Calculated properties

Sc8BiSb2 (space group C2/m); r2SCAN; nearest neighbours (Sc–Sb): 2.99 Å; nearest neighbours (Sc–Sc): 3.04 Å; nearest neighbours (Sc–Bi): 3.18 Å
LiLuCl4 (space group P2/c); r2SCAN+rVV10; nearest neighbours (Li–Cl): 2.49 Å; nearest neighbours (Lu–Cl): 2.51 Å
CaPt5P2 (space group Immm); r2SCAN; nearest neighbours (Pt–P): 2.25 Å; nearest neighbours (Ca–P): 3.12 Å
BaNiRuAs2 (space group I-4m2); r2SCAN; nearest neighbours (Ni–As): 2.39 Å; nearest neighbours (Ru–As): 2.39 Å; nearest neighbours (Ba–As): 3.42 Å
BaPdAlSi2 (space group I-4m2); r2SCAN; nearest neighbours (Al–Si): 2.57 Å; nearest neighbours (Pd–Si): 2.57 Å; nearest neighbours (Ba–Si): 3.33 Å
CaLaMg4Ir2 (space group Amm2); r2SCAN; nearest neighbours (Mg–Ir): 2.71 Å; nearest neighbours (Ca–Ir): 2.96 Å; nearest neighbours (La–Ir): 2.99 Å
Ac3CuMn2O9 (space group P-3m1); r2SCAN+U; nearest neighbours (Mn–O): 1.91 Å; nearest neighbours (Cu–O): 2.03 Å; nearest neighbours (Ac–O): 2.77 Å
TaVSb4 (space group Cm); r2SCAN; nearest neighbours (V–Sb): 2.74 Å; nearest neighbours (Sb–Sb): 2.80 Å; nearest neighbours (Ta–Sb): 2.84 Å
KTiCl4 (space group C2/c); r2SCAN+U+rVV10; nearest neighbours (Ti–Cl): 2.35 Å; nearest neighbours (K–Cl): 3.04 Å
Y3CuGa2Al3 (space group P-62m); r2SCAN; nearest neighbours (Cu–Al): 2.68 Å; nearest neighbours (Ga–Al): 2.73 Å; nearest neighbours (Y–Cu): 2.85 Å
HfRh4Zn3 (space group R-3m); r2SCAN; nearest neighbours (Rh–Zn): 2.57 Å; nearest neighbours (Hf–Rh): 2.67 Å
Na3Tl2CaO6 (space group C2/m); r2SCAN; nearest neighbours (Tl–O): 2.24 Å; nearest neighbours (Ca–O): 2.35 Å; nearest neighbours (Na–O): 2.39 Å